Calculated properties

[harmonic transition-state theory on rev-vdW-DF2] reaction Al(acac)(CH3)2* → Al(acac)(CH3)* + CH3* on Al/Cu-terminated θ-CuAl2(101), acac: acetylacetonate (remark: this method missed its lab check on barriers): log10(k_1/s⁻¹), forward step, T = 200 °C = 5.0, log10(k_1/s⁻¹), forward step, T = 300 °C = 6.3, log10(k_1/s⁻¹), forward step, T = 400 °C = 7.2, log10 of the reverse rate coefficient in s⁻¹ per surface site at 300 °C, for unit coverages of the reacting species = 1.9, log10 of the fraction of gas-phase collisions with the surface that lead to reaction at 300 °C = -3.8
[r2SCAN] a-In–Ga–Zn–O with cation ratio In:Ga:Zn = 4:1:1, nearest metal to an H on metal at an O vacancy holding one H (charge -1; with two electrons trapped on metals) (remark: such values missed their lab check, which had only other elements; a learned potential made the glass; most sites may ionize in a larger cell; some sites aren't minima in HSE06; some sites include a lasting rearrangement of the glass; most sites are probably less stable than at charge +1): mean abs(C_Q) of ¹¹⁵In over 13 sites where the atom is In = 271 MHz, ¹¹⁵In C_Q magnitude (min. of 13 In sites) = 89 MHz, upper end of the range of ¹¹⁵In C_Q magnitudes at 13 indium sites = 456 MHz, ¹¹⁵In C_Q magnitude std. dev. (1σ, 13 In sites) = 116 MHz, mean ¹¹⁵In abs(C_Q), 4 sites bonded to 4 O and 1 H = 298 MHz, mean ¹¹⁵In abs(C_Q), 8 sites bonded to 5 O and 1 H = 243 MHz
[HSE06 on r²SCAN geometries] a-In-Ga-O (cation ratio In:Ga = 1:1), Ga atom (bonded to 4 O at 1.79 to 1.88 Å), quenched, defect-free, sample ID 8 (remark: such values missed their lab check; a learned potential made the glass): ⁷¹Ga quadrupolar coupling constant C_Q = -19.7 MHz
[optB88-vdW//rev-vdW-DF2] reaction Ni(CH2CHCH2)Cp(g) + 5/2 SiH2Cl2(g) → NiSi2(s) + CpH(g) + 1/2 SiCl2(g) + 3/2 C2H2(g) + H2(g) + 4 HCl(g) (remark: this method missed its lab check, putting depositions too far uphill): E_elec(products) − E_elec(reactants) = 5.69 eV, reaction free energy ΔG(T = 200 °C, p_i = 1 bar for each gas) = 2.48 eV, reaction free energy ΔG(T = 300 °C, p_i = 1 bar for each gas) = 1.89 eV, reaction free energy ΔG(T = 400 °C, p_i = 1 bar for each gas) = 1.29 eV